Simulation summary

compound; case; method; remark; result
freestanding (001)-oriented antipolar Pbca ZrO2 thin film with a thickness of 6 cation layers; top and bottom surfaces each with 5 H2O added per 53 Å², Miller indices of the 10.1 × 5.3 × 5.1 Å cell; r²SCAN+rVV10; "not checked against measurements; some molecules are loosely bound and turn easily; sensitive to the arrangement of H"; "mean bond distance from O to its 3 nearest-neighbor cations at the surface where the vacuum level is higher 2.11 Å; average partial charge (Bader) of O with cation coordination number 3 at the higher-vacuum-level termination -1.33 e; average bond length of 1-fold cation-coordinated OH at the termination with the higher vacuum level 2.12 Å; average partial charge (Bader) on OH attached to 1 cation on the face where the vacuum level is higher -0.69 e; avg. bond length of OH bound to 2 cations (higher-E_vac face) 2.17 Å; mean net charge per OH from Bader analysis (bound to 2 cations, higher-vacuum-level face) -0.68 e"
OH-terminated amorphous SiO2 (4.1 OH nm⁻²); inhibitor layer of pyrrole (bound by pyrrole + OH* → C4H4N* + H2O), surface cell area 1.45 nm²; optB88-vdW//r²SCAN+rVV10; "r2SCAN+rVV10 missed its lab check on layers' densities and losses; one patch of a glass that a learned potential made; the slab has a lower form; this layer may not form"; "reaction energy per newly adsorbed molecule as the surface density rises from 0 to 0.7 molecules/nm² 0.23 eV; reaction energy per newly adsorbed molecule as the surface density rises from 0.7 to 1.4 molecules/nm² 0.29 eV; reaction energy per newly adsorbed molecule as the surface density rises from 1.4 to 2.1 molecules/nm² 0.49 eV"
added Tl atom in organosilicate glass (SiCOH), methyl-to-silicon ratio 2:3; average of the lowest-energy sites of the cells; HSE06 on r²SCAN geometries; "not checked against measurements; the glass is a bond-switching model; charge or spin leaves the guest in some cells; inside a band"; trap level Et − Ev (2+/1+) -0.46 eV
the aqueous cleavage of the Si-H bond of SiH3-H by water; 3 further explicit waters, in pure water, direct path with no adduct; ωB97M-V/C-PCM//B3LYP-D4; this method missed its lab check; "Gibbs energy of activation at 25 °C taken as the largest increase from the reactants or any preceding minimum 137.9 kJ mol⁻¹; log10 of the pseudo-first-order Eyring rate constant per bond in s⁻¹ at 25 °C in pure water -11.4"